DFT results

We ran r2SCAN+rVV10 on the reaction MoOCl3* + H2 → MoHOCl2* + HCl on amorphous MoO3 with 4.1 OH per nm² (a model of molybdenum's native oxide), carrying the product of MoOCl4 → MoOCl3* + Cl* (1.46 nm² cell) (remark: one patch of a glass that a learned potential made; the precursor's own reaction is doubtful) and found that its H–Cl separation at the saddle point for the bond that forms is 1.63 Å, its Mo–H separation at the saddle point for the bond that forms is 1.81 Å, its transition-state distance of the cleaved H-H bond is 0.94 Å, its dTS(Mo–Cl) of the bond cleaved in the reaction is 2.59 Å, its lower bound for the imaginary normal-mode frequency of the first-order saddle point is 81 cm^-1 and its ZPE contribution to the energy of the transition state measured from the separated reactants is 0.11 eV.